Calculated properties

We ran r2SCAN+rVV10 on one N2 molecule in B-doped silica glass with B/Si = 4/15 (simulated as Si<sub>30</sub>B<sub>8</sub>O<sub>72</sub>) (at one cell's bottleneck, in a ring of 6 Si, 2 B and 8 O atoms, centred 2.04 Å from the nearest atom of the undisturbed glass, closest contact N to O 2.47 Å) (remark: the glass is a bond-switching model) and found that its length of the hop over the barrier is 10.5 Å, its largest net move of an atom of the glass in the hop over the barrier is 0.0 Å, its barrier of that single hop from its shallower side (at coarser settings) is 1.32 eV and its barrier of that single hop from its deeper side (at coarser settings) is 1.32 eV.
When the H<sub>3</sub>PO<sub>4</sub>-assisted Si(NH<sub>2</sub>)F<sub>2</sub>-N(SiH<sub>3</sub>)<sub>2</sub> + H2O reaction (aqueous Si–N cleavage, silicon nitride cluster model) (3 added explicit waters, c(etchant) = 1 mol/L, along the associative path) is calculated with PBE0-D3(BJ)/SMD//B3LYP-D4 (remark: this method missed its lab check), the Gibbs energy of the first transition state relative to the separated reactants (Si-O forms, 25 °C) is 34.7 kJ/mol.
When a Cl atom (in Cl2Ti; bonded to Ti, and to 2 Ta of the surface; one of 2 alike) of the adsorbed product of the step TiCl3* → TiCl2* + Cl* (earlier: TiCl4 dissociates at its bond to Cl) on clean Ta(110) surface (0.81 nm⁻² coverage) is calculated with r2SCAN+rVV10 (remark: may be in another magnetic state; the product may have lower forms), the bond length Cl-Ti is 2.41 Å, the shortest bond length Cl-Ta (to the surface) is 2.65 Å, the longest bond length Cl-Ta (to the surface) is 2.70 Å and the height above the adsorbate-free surface's top heavy atom is 2.4 Å.
When the reaction IrCp(CO)2* → IrCp(CO)* + CO* on Ir(100) is calculated with rev-vdW-DF2 (remark: this method missed its lab check; it probably has a faster way to split; no saddle, as the path falls straight to the products), the energy of the proposed path's top relative to the gas-phase reactant is -4.59 eV.
When the reaction Ga* + 3 F* + 2 NH3(g) → Ga vacancy + GaF(NH2)2(g) + 2 HF(g) at a top Ga atom (originally bonded to 5 F) on fivefold-coordinated site on GaF<sub>3</sub>(01-12) (2.01 nm² slab cell) is calculated with RPBE//r2SCAN+rVV10 (remark: r2SCAN+rVV10 missed its lab check on which materials etch), the overall reaction energy per atom removed is 3.08 eV.
When the aluminum–titanium complex (Al<sub>Si</sub>–Ti<sub>Si</sub>) in 4H-carborundum (4H polytype, charge -1, on the Si site with 4 C at 1.89 to 1.90 Å and the Si site with 4 C at 1.88 to 1.89 Å, atom: Al with 4 C at 1.97 to 1.98 Å, part of the defect) is calculated with r2SCAN ΔSCF (remark: such values missed their lab check, which had only other elements), the core-level Al 2p binding-energy shift (relative to Al on Si's site at charge -1) is 0.08 eV, the initial-state part of the Al 2p shift (relative to Al on Si's site at charge -1) is 0.12 eV and the final-state (screening) part of the Al 2p shift (relative to Al on Si's site at charge -1) is -0.04 eV.
When an ordered monolayer of the sulfonic acid C10H5F17O3S (R-SO3H → RSO3* + H*, R = 1H,1H,2H,2H-perfluorodecyl, H* on a surface anion) on adsorbate-free hexagonal-phase La<sub>2</sub>O<sub>3</sub>(0001) is calculated with r2SCAN+rVV10 on rev-vdW-DF2 geometries (remark: this kind of calculation missed its lab check; at one density or more, includes a rearrangement of the surface), the packing density with the lowest energy per molecule (out of 2.49, 2.99 and 3.74) is 3.74 molecules/nm².
We ran r2SCAN on r2SCAN+rVV10 geometries on an O atom (in C4H10O2Sb; bonded to C and Sb; one of 2 alike) of the adsorbed product of the step Si-H* + Sb(OEt)3 → Si-Sb(OEt)2* + EtOH on H-terminated Si(100)-(2×1) (one H per dimer atom) (0.85 nm⁻² coverage) (remark: the product may have lower forms) and found that its Bader charge of O (ground state) is -1.18 e.
We ran PBEsol on tetragonal (P42/nmc) Hf0.5Zr0.5O2 with La on 6.25% of the cation sites and H on 3.12% of the anion sites (stress-free, one quasi-random Hf15Zr15La2O62H2 cell) (remark: the same calculation in r2SCAN+rVV10 missed its lab check; linear only in small fields) and found that its mean static permittivity (at fixed strain) is 63.9, its lowest principal static permittivity (at fixed strain) is 22.0, its middle principal static permittivity (at fixed strain) is 68.4 and its highest principal static permittivity (at fixed strain) is 101.3.
We ran r2SCAN on Ba on Hf's site next to Ba on Hf's site in monoclinic HfO2 in P21/c (charge 0, on the O site with 3 Hf at 2.04 to 2.14 Å, atom: O with 1 O at 1.46 Å, 2 Hf at 2.04 to 2.64 Å and 2 Ba at 2.59 to 2.65 Å, part of the defect) and found that its Bader charge of O (ground state) is -0.75 e.
We ran PBEsol on the band of the up-and-down vibration of H bonded to three Ru (one mode per cell) at the reacting site after the step Me* → CH2* + H* (earlier: Me is adsorbed alone) on clean Ru(0001) surface (1.0 nm² per periodic cell) (remark: such values missed their lab check in r2SCAN+rVV10; the product may have lower forms) and found that its harmonic wavenumber is 1193 cm-1.
We ran r2SCAN+rVV10 on the etch step (*C)3CH + NF2(g) → (*C)3C• + NHF2(g) (NF2• taking H) on diamond(111), with one H on each top C atom (0.88 nm² cell) (remark: not checked against measurements; a state is metallic, and so sensitive to the k-mesh) and found that its adsorption energy before reaction (negative if bound) is -0.15 eV.
We ran harmonic transition-state theory on optB88-vdW//rev-vdW-DF2 on the reaction Hf(HBr)(NH)Br* → Hf(NH)Br* + HBr* on Hf/N-terminated HfN(100) (remark: the same calculation in rev-vdW-DF2 missed its lab check on barriers; freeing the products takes more than this barrier; a reactant or product has no intact minimum; further bonds break past the saddle) and found that its log10 of the forward rate constant in s⁻¹ (200 °C) is 10.9, its log10 of the forward rate constant in s⁻¹ (300 °C) is 11.1 and its log10 of the forward rate constant in s⁻¹ (400 °C) is 11.3.
When an O atom (neighbours In at 2.08 Å (which has 5 O), In at 2.15 Å (5 O), In at 2.24 Å (6 O)) in amorphous In-Ga oxide (In:Ga = 2:1) (defect-free, quenched sample 4) is calculated with HSE06 ΔSCF on r2SCAN geometries (remark: not checked against measurements; a learned potential made the glass), the core-level O 1s binding-energy shift (relative to its element's mean in the defect-free film) is -0.53 eV.
When Sr-Zr codoped zincblende AlN with 12.5% and 12.5% of the cations replaced, respectively (zero pressure, one Al<sub>36</sub>Sr<sub>6</sub>Zr<sub>6</sub>N<sub>48</sub> SQS) is calculated with r2SCAN+rVV10, the volume per cation site is 24.03 Å³.
When an N atom (bonded to 2 C and Ti, and to Si of the surface; one of 3 alike) of intact adsorbed Ti(NMe2)4 on β-Si<sub>3</sub>N<sub>4</sub> (0001) surface without adsorbates (0.67 nm⁻² coverage) is calculated with PBEsol ΔSCF on r2SCAN+rVV10 geometries (remark: not checked against measurements; the surface is metastable, as it has a lower form; at best metastable, as a reacted form is lower), the core-level N 1s binding-energy shift (relative to N bonded to 2 C and Ti in gaseous Ti(NMe2)4) is 2.40 eV.